Relaxed structures from a DFT study of C on B's site next to C on B's site in BN (F-43m)

They can include metastable forms and reference structures, such as a clean host or a free molecule. Learned potentials proposed many of the starting structures, and made any amorphous part.

A periodic cell (B126C2N128, charge +2), relaxed in DD-r2SCAN (22.4% exact exchange):
256
Lattice="-7.1836 7.1836 7.1836 7.1836 -7.1836 7.1836 7.1836 7.1836 -7.1836" pbc="T T T"
B 7.18 5.394 -5.387
B 5.389 7.184 -5.379
N 8.077 4.495 -4.495
N 6.285 6.288 -4.491
N 4.492 8.079 -4.492
B 3.588 3.588 -3.587
B 7.181 3.594 -3.596
B 5.386 5.387 -3.59
B 3.591 7.182 -3.591
N 4.489 2.694 -2.692
N 2.691 4.487 -2.691
N 6.285 4.49 -2.694
N 4.488 6.286 -2.693
B 3.597 1.8 -1.791
B 1.799 3.595 -1.787
B 5.389 3.592 -1.797
B 8.983 3.589 -1.804
B 3.591 5.389 -1.796
B 7.185 5.385 -1.799
B 5.386 7.184 -1.797
B 3.588 8.983 -1.8
N 0.902 0.904 -0.891
N 4.492 0.902 -0.893
N 2.699 2.699 -0.89
N 6.289 2.693 -0.898
N 9.893 2.677 -0.906
N 0.902 4.492 -0.891
N 4.492 4.492 -0.895
N 8.086 4.484 -0.9
N 2.693 6.289 -0.897
N 6.285 6.283 -0.896
N 4.486 8.083 -0.898
N 2.686 9.885 -0.903
B 0.014 0.029 0.014
B 3.597 0.005 0.004
B 1.809 1.808 0.012
B 5.395 1.797 0.002
B 8.986 1.786 -0.009
B 0.009 3.602 0.01
B 3.599 3.6 0.005
B 7.193 3.582 -0.01
B 1.799 5.396 0.004
B 5.389 5.388 -0.008
B 8.982 5.38 -0.002
B 3.584 7.192 -0.009
B 7.18 7.178 0
B 1.788 8.987 -0.008
B 5.38 8.98 -0.001
N 4.489 -0.896 0.899
N -0.893 0.901 0.899
N 2.699 0.906 0.904
N 6.289 0.897 0.897
N 9.893 0.889 0.882
N 0.906 2.702 0.906
N 4.496 2.709 0.913
N 8.09 2.686 0.891
N 11.68 2.679 0.884
N -0.895 4.491 0.9
N 2.709 4.499 0.915
N 6.291 4.487 0.898
N 9.882 4.482 0.893
N 0.9 6.29 0.9
N 4.489 6.29 0.9
N 8.072 6.279 0.909
N 2.689 8.088 0.894
N 6.28 8.069 0.911
N 0.89 9.886 0.89
N 4.484 9.879 0.897
N 2.686 11.679 0.891
N 0.889 13.476 0.888
B 3.588 -1.791 1.793
B 7.181 -1.8 1.799
B 10.768 -1.804 1.806
B 1.799 0.008 1.799
B 5.389 -0.002 1.796
B 8.983 -0.009 1.793
B 0.009 1.805 1.807
B 3.599 1.801 1.804
B 7.193 1.785 1.787
B 10.783 1.788 1.791
B -1.789 3.591 1.795
B 1.803 3.601 1.806
B 5.417 3.587 1.791
B 8.992 3.58 1.785
B 0 5.392 1.799
B 3.59 5.416 1.794
B 7.197 5.359 1.783
B 1.787 7.196 1.79
B 5.365 7.191 1.785
B -0.007 8.985 1.791
B 3.578 8.994 1.782
B 1.788 10.784 1.789
N 4.486 -2.693 2.693
N 8.077 -2.7 2.699
N 11.67 -2.696 2.695
N 2.691 -0.895 2.692
N 6.285 -0.899 2.694
N 9.877 -0.901 2.694
N 0.902 0.904 2.697
N 4.492 0.9 2.697
N 8.086 0.895 2.688
N -0.895 2.695 2.695
N 2.709 2.71 2.703
N 6.291 2.694 2.691
N 9.882 2.688 2.687
N 0.903 4.495 2.7
N 4.529 4.539 2.744
N 8.086 4.484 2.688
N -0.898 6.287 2.694
N 2.702 6.293 2.702
N 6.256 6.25 2.731
N -2.696 8.081 2.695
N 0.896 8.086 2.69
N 4.484 8.084 2.692
N -0.901 9.882 2.69
N 2.689 9.882 2.688
B 3.585 -3.583 3.584
B 7.18 -3.592 3.598
B 1.793 -1.793 3.59
B 5.386 -1.794 3.592
B 8.976 -1.799 3.595
B 0.001 0.002 3.596
B 3.591 0 3.594
B 7.185 -0.003 3.59
B -1.794 1.796 3.594
B 1.799 1.799 3.601
B 5.389 1.788 3.592
B 8.982 1.793 3.584
B -3.587 3.588 3.588
B 0 3.594 3.597
B 3.59 3.589 3.62
B 7.197 3.578 3.564
B -1.795 5.387 3.592
B 1.789 5.392 3.596
C 5.411 5.388 3.592
B -3.588 7.182 3.594
B -0.005 7.186 3.59
B 3.575 7.212 3.564
B 7.196 7.167 3.609
B -1.798 8.98 3.592
B 1.787 8.986 3.58
B 5.365 8.991 3.585
N 2.693 -2.694 4.487
N 6.285 -2.695 4.493
N 0.897 -0.898 4.49
N 4.488 -0.898 4.49
N 8.081 -0.898 4.49
N -0.898 0.898 4.491
N 2.693 0.898 4.494
N 6.285 0.899 4.488
N 9.875 0.901 4.487
N -2.694 2.694 4.489
N 0.9 2.696 4.495
N 4.489 2.696 4.495
N 8.072 2.704 4.483
N -0.898 4.489 4.492
N 2.702 4.497 4.497
N 6.256 4.527 4.455
N -2.694 6.286 4.49
N 0.899 6.286 4.49
N 4.551 6.286 4.49
N 6.256 8.045 4.526
N -4.49 8.081 4.494
N -0.898 8.082 4.489
N 2.702 8.074 4.483
N 0.9 9.876 4.486
N 4.489 9.876 4.486
B 7.197 -5.374 5.417
B 5.389 -3.584 5.388
B 3.591 -1.796 5.387
B 7.185 -1.793 5.391
B 1.793 -0.003 5.391
B 5.386 -0.002 5.389
B 8.976 0.003 5.385
B -0.003 1.793 5.392
B 3.585 1.787 5.397
B 7.18 1.796 5.382
B -1.798 3.591 5.389
B 1.787 3.585 5.4
B 5.365 3.58 5.395
B 8.978 3.596 5.379
B -3.588 5.389 5.387
B -0.005 5.385 5.39
B 3.575 5.359 5.416
B 7.196 5.404 5.372
B -5.373 7.19 5.395
B -1.795 7.184 5.389
B 1.789 7.18 5.384
C 5.411 7.183 5.388
B 0 8.977 5.384
B 3.59 8.982 5.36
N 6.256 6.321 6.249
N 4.529 8.032 6.237
N 6.291 -4.49 6.289
N 4.492 -2.696 6.284
N 2.691 -0.901 6.289
N 6.285 -0.897 6.286
N 0.893 0.893 6.292
N 4.486 0.897 6.288
N 8.077 0.904 6.281
N -0.901 2.69 6.29
N 2.689 2.69 6.293
N 6.28 2.706 6.274
N -2.696 4.491 6.285
N 0.896 4.486 6.29
N 4.484 4.487 6.289
N 8.06 4.505 6.271
N -4.49 6.29 6.286
N -0.898 6.284 6.287
N 2.702 6.279 6.279
N 0.903 8.076 6.281
B 5.417 -5.382 7.189
B 3.599 -3.597 7.176
B 5.389 -1.794 7.184
B 3.588 -0.005 7.188
B 7.181 0.004 7.181
B 1.788 1.788 7.192
B 5.38 1.794 7.184
B -3.597 3.598 7.178
B -0.007 3.586 7.19
B 3.578 3.578 7.198
B 7.175 3.598 7.178
B -5.389 5.397 7.18
B -1.798 5.387 7.185
B 1.787 5.376 7.191
B 5.365 5.381 7.196
B 0 7.179 7.182
B 3.59 7.156 7.187
N 4.489 -0.9 8.082
N 2.686 0.892 8.089
N 6.283 0.902 8.078
N 0.89 2.685 8.091
N 4.484 2.692 8.084
N -0.901 4.485 8.086
N 2.689 4.483 8.086
N 6.28 4.502 8.07
N 0.9 6.281 8.08
N 4.489 6.281 8.08
B 3.597 -1.801 8.976
B 1.794 -0.01 8.985
B 5.386 0.001 8.979
B -0.009 1.79 8.986
B 3.586 1.79 8.986
B -1.803 3.593 8.98
B 1.788 3.584 8.988
B 5.38 3.592 8.982
N 4.492 -2.698 9.874
N 2.694 -0.902 9.878
N 0.877 0.883 9.893
N -0.904 2.682 9.89
N 2.686 2.687 9.884
B 1.811 -1.802 10.769
B 1.794 1.791 10.785
N 2.694 -2.694 11.67
N 0.9 -0.898 11.674
N 0.889 2.684 11.681

A periodic cell (B126C2N128, charge +1, net moment 1 μB), relaxed in DD-r2SCAN (22.4% exact exchange):
256
Lattice="-7.1836 7.1836 7.1836 7.1836 -7.1836 7.1836 7.1836 7.1836 -7.1836" pbc="T T T"
B 7.184 5.392 -5.384
B 5.392 7.188 -5.378
N 8.08 4.491 -4.491
N 6.286 6.287 -4.488
N 4.49 8.082 -4.488
B 3.591 3.591 -3.59
B 5.387 5.387 -3.59
B 3.59 7.185 -3.591
N 4.49 2.694 -2.694
N 2.696 4.493 -2.693
N 6.287 4.488 -2.694
N 4.489 6.287 -2.694
N 8.081 6.284 -2.692
N 6.283 8.08 -2.691
B 3.596 1.798 -1.794
B 1.805 3.602 -1.791
B 5.39 3.59 -1.798
B 8.986 3.585 -1.8
B 3.592 5.391 -1.797
B 7.185 5.385 -1.797
B 5.385 7.184 -1.796
B 3.587 8.984 -1.798
N 0.914 0.911 -0.884
N 4.492 0.898 -0.897
N 11.735 0.91 -0.885
N 2.701 2.699 -0.894
N 6.29 2.691 -0.9
N 9.893 2.68 -0.902
N 0.902 4.496 -0.895
N 4.492 4.491 -0.898
N 8.086 4.484 -0.899
N 2.692 6.289 -0.899
N 6.284 6.283 -0.897
N 4.485 8.084 -0.898
N 2.684 9.886 -0.902
B 0.033 0.025 0.037
B 3.596 0.002 0.003
B 1.81 1.806 0.011
B 5.393 1.792 -0.003
B 8.987 1.788 -0.008
B 0.008 3.607 0.01
B 3.597 3.593 -0.002
B 7.19 3.584 -0.008
B 1.795 5.394 -0.002
B 5.387 5.387 -0.006
B 8.977 5.382 0.002
B 3.585 7.19 -0.006
B 7.178 7.179 0.003
B 1.789 8.985 -0.004
B 5.381 8.978 0.002
B 3.587 10.778 -0.002
N 0.906 -0.892 0.908
N 4.49 -0.898 0.899
N 11.676 -0.897 0.897
N -0.887 0.91 0.916
N 2.701 0.901 0.904
N 6.29 0.895 0.895
N 9.893 0.894 0.885
N 0.904 2.7 0.905
N 4.494 2.694 0.899
N 8.088 2.688 0.893
N -0.898 4.496 0.902
N 2.699 4.489 0.899
N 6.288 4.484 0.895
N 9.877 4.487 0.898
N 0.89 6.289 0.89
N 4.485 6.285 0.896
N 8.067 6.281 0.912
N 2.688 8.085 0.893
N 6.279 8.07 0.91
N 0.891 9.885 0.892
N 4.486 9.876 0.9
N 2.688 11.676 0.894
B 3.591 -1.795 1.796
B 10.773 -1.799 1.799
B 1.805 0.004 1.806
B 5.39 -0.002 1.795
B 8.986 -0.005 1.79
B 0.008 1.805 1.811
B 3.597 1.794 1.798
B 7.19 1.788 1.789
B 10.78 1.795 1.797
B -1.794 3.601 1.805
B 1.796 3.595 1.799
B 5.403 3.575 1.78
B 8.984 3.585 1.79
B -0.004 5.392 1.796
B 3.577 5.397 1.78
B 7.18 5.366 1.793
B -1.798 7.186 1.796
B 1.783 7.184 1.783
B 5.363 7.185 1.794
B -0.003 8.983 1.793
B 3.585 8.98 1.794
B 1.792 10.777 1.793
N 4.488 -2.695 2.694
N 8.08 -2.695 2.695
N 11.672 -2.694 2.693
N 2.696 -0.898 2.698
N 6.287 -0.899 2.692
N 9.878 -0.898 2.692
N 0.902 0.9 2.701
N 4.492 0.897 2.695
N 8.086 0.897 2.689
N -0.898 2.697 2.7
N 2.699 2.695 2.693
N 6.288 2.69 2.688
N 9.877 2.693 2.692
N -2.695 4.493 2.698
N 0.892 4.488 2.692
N 4.517 4.485 2.69
N 8.077 4.488 2.692
N 6.236 6.249 2.731
N -0.899 6.288 2.694
N 2.67 6.28 2.665
N -2.696 8.082 2.695
N 0.897 8.082 2.691
N 4.488 8.073 2.697
N -0.899 9.881 2.691
N 2.693 9.876 2.692
B 3.589 -3.59 3.589
B 7.184 -3.589 3.596
B 1.795 -1.796 3.593
B 5.387 -1.795 3.592
B 8.979 -1.795 3.592
B 0 0 3.597
B 3.592 -0.002 3.595
B 7.185 -0.001 3.589
B -1.797 1.797 3.596
B 1.795 1.794 3.599
B 5.387 1.789 3.591
B 8.977 1.798 3.587
B -3.592 3.593 3.592
B -0.004 3.591 3.596
B 3.577 3.575 3.602
B 7.18 3.589 3.57
B -1.796 5.39 3.595
B 1.784 5.379 3.584
C 5.334 5.374 3.578
B 3.591 7.141 3.564
B -3.591 7.184 3.594
B 0 7.184 3.591
B 7.172 7.172 3.624
B -1.796 8.98 3.591
B 1.803 8.971 3.587
B 5.37 8.979 3.6
B 0.002 10.773 3.59
N 4.427 6.138 4.343
N 4.492 -4.492 4.491
N 8.09 -4.48 4.497
N 2.695 -2.696 4.49
N 6.286 -2.692 4.491
N 4.489 -0.898 4.491
N 8.081 -0.896 4.489
N 2.692 0.896 4.494
N 6.284 0.899 4.488
N 9.873 0.903 4.488
N -2.697 2.696 4.491
N 0.89 2.686 4.494
N 4.485 2.691 4.49
N 8.067 2.707 4.485
N -0.899 4.49 4.493
N 2.67 4.461 4.485
N 6.236 4.527 4.454
N 9.872 4.493 4.489
N -2.695 6.287 4.492
N 0.9 6.282 4.487
N 8.075 6.29 4.494
N -4.491 8.082 4.493
N -0.897 8.081 4.489
N 2.717 8.059 4.486
N 0.905 9.871 4.488
B 3.591 5.359 5.346
B 7.217 -5.351 5.413
B 5.392 -3.583 5.392
B 3.59 -1.796 5.389
B 7.184 -1.791 5.389
B 1.792 -0.003 5.392
B 5.385 -0.001 5.388
B 8.976 0.004 5.385
B -0.006 1.791 5.392
B 3.585 1.789 5.394
B 7.178 1.799 5.384
B -1.798 3.592 5.39
B 1.783 3.579 5.389
B 5.363 3.589 5.39
B 8.971 3.6 5.382
B -3.591 5.389 5.389
B 0 5.386 5.388
B 7.172 5.419 5.376
B -5.378 7.192 5.397
B -1.794 7.183 5.388
B 1.805 7.176 5.381
B 0.005 8.975 5.384
B 3.604 8.972 5.371
C 5.569 7.371 5.576
N 6.297 -4.472 6.298
N 4.49 -2.693 6.287
N 2.689 -0.9 6.291
N 6.283 -0.896 6.284
N 0.893 0.893 6.292
N 4.485 0.897 6.288
N 8.076 0.904 6.281
N -0.901 2.69 6.291
N 2.688 2.689 6.29
N 6.279 2.705 6.274
N -2.696 4.49 6.287
N 0.897 4.486 6.287
N 4.488 4.493 6.277
N 8.055 4.508 6.273
N -4.491 6.288 6.287
N -0.897 6.284 6.286
N 2.717 6.282 6.263
N 6.294 6.349 6.298
N 0.906 8.076 6.281
B 5.41 -5.353 7.219
B 3.596 -3.592 7.183
B 5.387 -1.792 7.186
B 3.587 -0.002 7.189
B 7.178 0.003 7.179
B 1.789 1.791 7.19
B 5.381 1.797 7.183
B -0.003 3.589 7.188
B 3.585 3.589 7.185
B 7.174 3.599 7.179
B -5.39 5.396 7.184
B -1.796 5.387 7.185
B 1.803 5.383 7.176
B 5.37 5.396 7.183
B 0.005 7.18 7.179
B 3.604 7.167 7.177
N 4.494 -4.48 8.092
N 4.487 -0.897 8.084
N 2.684 0.894 8.09
N 6.282 0.902 8.079
N 0.891 2.687 8.09
N 4.486 2.695 8.081
N -0.899 4.486 8.085
N 2.693 4.488 8.081
N 6.282 4.504 8.071
N 0.905 6.283 8.076
B 3.592 -1.796 8.981
B 1.787 -0.006 8.989
B -0.01 1.79 8.988
B 3.587 1.794 8.983
B -1.8 3.59 8.983
B 1.792 3.589 8.982
B 5.384 3.595 8.978
B 0.002 5.386 8.978
N 2.689 -0.899 9.881
N 0.872 0.885 9.896
N -0.902 2.683 9.892
N 2.688 2.69 9.88
B 1.798 -1.797 10.774
B 1.794 1.795 10.784
N -0.89 0.909 11.738

A periodic cell (B126C2N128), relaxed in DD-r2SCAN (22.4% exact exchange):
256
Lattice="-7.1836 7.1836 7.1836 7.1836 -7.1836 7.1836 7.1836 7.1836 -7.1836" pbc="T T T"
B 7.228 5.378 -5.377
B 5.395 7.178 -5.384
N 8.152 4.563 -4.562
N 4.487 4.488 -4.487
N 6.292 6.279 -4.486
N 4.497 8.078 -4.482
B 5.392 5.383 -3.616
B 8.969 5.376 -3.635
B 3.595 7.181 -3.593
B 7.185 7.177 -3.592
B 3.591 10.775 -3.591
C 6.85 3.227 -3.227
N 4.435 2.694 -2.693
N 8.097 2.694 -2.693
N 6.253 4.44 -2.669
N 9.878 4.486 -2.697
N 4.497 6.273 -2.693
N 8.079 6.277 -2.698
N 2.695 8.079 -2.693
N 6.286 8.08 -2.692
C 6.85 2.16 -2.16
B 3.562 1.791 -1.791
B 10.778 1.795 -1.795
B 5.278 3.63 -1.758
B 9.008 3.61 -1.777
B 3.57 5.4 -1.796
B 7.203 5.381 -1.802
B 5.39 7.181 -1.8
B 3.591 8.98 -1.796
B 1.795 10.776 -1.793
N 4.487 0.9 -0.9
N 11.675 0.896 -0.896
N 2.681 2.694 -0.893
N 6.253 2.718 -0.948
N 9.878 2.69 -0.901
N 4.447 4.506 -0.881
N 8.088 4.485 -0.903
N 2.685 6.292 -0.897
N 6.285 6.27 -0.908
N 0.896 8.086 -0.894
N 4.49 8.078 -0.899
N 2.694 9.878 -0.897
N 0.898 11.673 -0.896
N 8.152 0.825 -0.824
B 0.004 0.002 -0.001
B 3.59 -0.002 0.003
B 7.228 0.01 -0.01
B 10.779 -0.006 0.007
B 1.788 1.795 0.004
B 5.392 1.771 -0.005
B 8.969 1.752 -0.012
B 12.571 1.793 0.003
B -0.003 3.592 0.004
B 3.57 3.591 0.013
B 7.203 3.586 -0.006
B 10.777 3.586 0
B 1.79 5.39 0.002
B 5.382 5.391 0.003
B 0.001 7.189 0.004
B 3.59 7.187 0
B 7.184 7.18 -0.005
B 1.795 8.987 0.005
B 0.001 10.776 0.007
N 0.903 -0.877 0.878
N 4.497 -0.892 0.893
N 8.087 -0.919 0.919
N 11.68 -0.904 0.904
N -0.898 0.897 0.9
N 2.697 0.904 0.894
N 6.292 0.901 0.892
N 9.899 0.893 0.919
N 0.894 2.694 0.902
N 4.497 2.694 0.885
N 8.079 2.689 0.889
N -0.899 4.494 0.903
N 2.686 4.49 0.905
N 6.285 4.479 0.883
N 9.878 4.488 0.897
N 0.897 6.29 0.903
N 4.489 6.286 0.898
N 8.08 6.282 0.894
N -0.899 8.092 0.914
N 2.694 8.084 0.9
N 6.285 8.077 0.894
N 0.895 9.883 0.907
N -0.891 11.67 0.905
B 3.596 -1.789 1.79
B 7.187 -1.798 1.798
B 10.773 -1.794 1.794
B 1.801 0 1.792
B 5.395 0.004 1.791
B 8.985 -0.005 1.797
B -0.002 1.793 1.799
B 3.595 1.795 1.794
B 7.185 1.795 1.789
B 10.78 1.788 1.801
B -1.796 3.591 1.799
B 1.79 3.592 1.802
B 5.39 3.588 1.794
B 8.978 3.585 1.792
B 0.001 5.391 1.801
B 3.591 5.387 1.8
B 7.184 5.383 1.793
B 1.804 7.181 1.794
B 5.387 7.184 1.797
B 0.019 8.986 1.803
B 3.593 8.985 1.796
B -1.792 10.8 1.801
B 1.785 10.819 1.809
N 4.491 -2.692 2.693
N 8.078 -2.698 2.698
N 2.716 -0.878 2.69
N 6.286 -0.896 2.693
N 9.88 -0.902 2.7
N 0.898 0.896 2.695
N 4.497 0.905 2.691
N 8.082 0.899 2.693
N -0.899 2.694 2.697
N 2.695 2.694 2.692
N 6.286 2.695 2.692
N 9.878 2.693 2.694
N -2.693 4.493 2.696
N 0.896 4.493 2.698
N 4.49 4.488 2.691
N 8.079 4.486 2.691
N -0.899 6.301 2.705
N 2.694 6.287 2.696
N 6.285 6.281 2.69
N 0.905 8.087 2.699
N 4.491 8.081 2.694
N -0.93 9.853 2.744
N 2.694 9.881 2.698
B 3.594 -3.591 3.592
B 7.18 -3.592 3.592
B 10.745 -3.587 3.587
B 5.387 -1.793 3.59
B 8.972 -1.793 3.591
B 3.597 0.004 3.585
B 7.182 0.003 3.589
B -1.795 1.794 3.595
B 1.795 1.793 3.592
B 5.389 1.798 3.59
B 8.979 1.795 3.59
B -0.001 3.592 3.594
B 3.591 3.591 3.593
B 7.182 3.59 3.592
B -1.794 5.39 3.596
B 1.795 5.393 3.6
B 5.387 5.385 3.593
B 8.974 5.382 3.593
B 0.019 7.19 3.598
B 3.593 7.184 3.598
B 7.18 7.18 3.592
B -1.905 8.942 3.554
B 1.824 8.961 3.574
N 4.495 -4.49 4.49
N 8.076 -4.49 4.49
N 6.285 -2.692 4.491
N 9.864 -2.689 4.491
N 4.491 -0.896 4.49
N 8.078 -0.894 4.491
N 2.694 0.898 4.49
N 6.285 0.9 4.49
N -2.695 2.694 4.49
N 0.898 2.694 4.49
N 4.489 2.694 4.49
N 8.082 2.694 4.49
N -4.489 4.492 4.49
N -0.897 4.492 4.489
N 2.694 4.49 4.491
N 6.285 4.487 4.49
N -2.686 6.299 4.49
N 0.895 6.295 4.495
N 4.491 6.283 4.49
N 8.078 6.282 4.49
N -0.93 8.132 4.466
N 2.694 8.085 4.494
N 6.285 8.08 4.489
B 7.18 -5.388 5.388
B 5.388 -3.592 5.388
B 8.968 -3.59 5.39
B 3.593 -1.796 5.382
B 7.18 -1.792 5.388
B 1.795 -0.005 5.381
B 5.387 0.002 5.388
B 8.974 0.006 5.388
B -0.001 1.795 5.386
B 3.591 1.797 5.388
B 7.182 1.798 5.389
B -1.795 3.594 5.386
B 1.795 3.594 5.389
B 5.389 3.589 5.39
B -3.589 5.39 5.39
B 0.001 5.395 5.389
B 3.597 5.383 5.396
B 7.182 5.385 5.391
B -1.792 7.189 5.413
B 1.785 7.196 5.432
B 5.387 7.181 5.391
N 8.078 -6.282 6.282
N 6.285 -4.489 6.288
N 4.491 -2.694 6.286
N 8.077 -2.691 6.289
N 2.694 -0.899 6.284
N 6.285 -0.893 6.291
N 0.896 0.895 6.282
N 4.49 0.9 6.29
N -0.899 2.694 6.284
N 2.695 2.694 6.288
N 6.286 2.693 6.288
N -2.687 4.493 6.279
N 0.898 4.492 6.286
N 4.497 4.483 6.289
N -4.487 6.29 6.28
N -0.891 6.293 6.283
N 2.716 6.266 6.291
N 6.286 6.284 6.287
B 1.804 -1.793 7.187
B 5.387 -1.796 7.184
B 3.591 0.001 7.181
B -1.796 1.797 7.182
B 1.79 1.796 7.179
B 5.39 1.8 7.187
B -3.587 3.599 7.18
B -0.002 3.595 7.181
B 3.595 3.593 7.187
B -5.382 5.393 7.184
B -1.789 5.394 7.181
B 1.801 5.387 7.189
B 5.395 5.384 7.19
N 4.491 -4.49 8.084
N 4.489 -0.898 8.082
N 2.686 0.898 8.076
N -2.692 2.694 8.08
N 0.894 2.693 8.078
N 4.497 2.693 8.095
N -4.468 4.495 8.062
N -0.898 4.491 8.08
N 2.697 4.484 8.086
B 3.591 -1.799 8.981
B 1.79 -0.002 8.978
B 5.382 -0.003 8.977
B -0.003 1.796 8.976
B 3.57 1.797 8.968
B -1.796 3.594 8.978
B 1.788 3.593 8.977
N 2.685 -0.904 9.878
N 0.893 0.895 9.875
N 4.447 0.881 9.861
N -0.899 2.693 9.876
N 2.681 2.693 9.873
B 3.57 -0.012 10.777
B -1.795 1.796 10.776
B 1.784 1.794 10.774
N 2.681 0.893 11.673
B 1.788 -0.003 12.573
